According to PBE0-D3(BJ)//ωB97X-D3(BJ), dissociative electron attachment to gas-phase FeF2(CO)4 yielding FeF(CO)4⁻ + F (remark: not checked against measurements; the double hybrid and the other functionals disagree; a ground state's spin is unsure) has an Eth (thermochemical, 0 K) of 0.81 eV.